Calculated properties

[DFT (PBEsol)] manganese ruthenium arsenide (MnRu2As) (P4/mmm), parallel spins: unit-cell parameter a = 4.162 angstrom, length of lattice vector c = 3.069 angstrom, ρ_calc = 10.37 g cm⁻³, mean nearest-neighbour (NN) spacing = 2.585 angstrom